DFT results

## Ba₂LaAlO₅ (Fmmm)
r²SCAN results
calculated lowest direct bandgap: 3.47 eV

## TlIrBr6 (R-3m)
HSE results
calculated lowest direct bandgap: 1.46 eV

## Ge(NH₂)₂ (C2/c)
HSE results
calculated lowest direct bandgap: 1.92 eV

## aluminium iodide (AlI₃) (P2₁/c)
HSE results
calculated lowest direct bandgap: 4.01 eV